First-principles data

formula & symmetry & case & method & remark & result \\
\hline
orthorhombic intermetallic Y3Rh & Pnma & nonmagnetic calculation & r2SCAN & - & incompressibility 56 GPa \\
tetragonal NdBiO2Cl2 & P4mm & - & HSE06 & 4f levels left out & calculated Eg 3.66 eV \\
skutterudite CoSb3 & - & - & r2SCAN & - & magnetization M 0.00 μ_B/atom \\
monoclinic calcium manganese tin oxide Ca2MnSnO6 & P2_1/c & (11-1) slab & r2SCAN+U & - & E_surf 1.44 J m⁻² \\